DFT results

isolated neutral Br–Te atom pair, for the lowest-energy unrestricted determinant found | scalar-relativistic LDA (remark: unlike r2SCAN's) | N↑ − N↓ at 0.7 Å separation: 1